{"compound": "Ba13Au14Bi14 intermetallic", "space_group": "P-3", "system": "compare: mixture", "method": "RPBE against the same mixture relaxed again", "energy above the competing-phase mixture (RPBE) [meV per atom]": 14}
{"compound": "CaNi15Zn24 intermetallic", "space_group": "P-1", "method": "r2SCAN", "net magnetic moment μ [μ_B/atom]": 0.00}